Computed values

* clean α-Al₂O₃(0001), surface Al atom (bonded to 3 O, and to N of the adsorbate; 0.4 Å above the adsorbate-free surface's top heavy atom) beside intact adsorbed SiH2(NMe2)2, coverage 0.73 per nm²: r2SCAN ΔSCF on r2SCAN+rVV10 geometries (remark: its lab check passed, but had no case like this; partly dissociated, with a bond stretched by over 18%; its calibration, in a metal, may not carry over; a bond of the surface opens) Al 2p3/2 core-level binding energy (CLBE, from the surface's pre-adsorption vacuum level, aligned to one measured peak) 78.38 eV
* Al(111) (clean surface), surface Al atom (bonded to 11 Al, and to Zn of the adsorbate; 2.3 Å below the adsorbate-free surface's top heavy atom; one of 2 alike) beside the adsorbed product of the step ZnEt* → Zn* + Et* (earlier: ZnEt2 dissociates at its bond to Et), coverage 0.91 per nm²: r2SCAN ΔSCF on r2SCAN+rVV10 geometries (remark: its lab check passed, but had no case like this; the product may have lower forms) BE(Al 2p3/2) relative to the Fermi edge with single-line experimental calibration 72.68 eV, Al 2p3/2 binding energy shift relative to the substrate peak 0.02 eV, Al 2p3/2 CLS in the initial-state approximation, relative to the substrate peak 0.00 eV, ΔBE_final(Al 2p3/2) vs. substrate peak 0.02 eV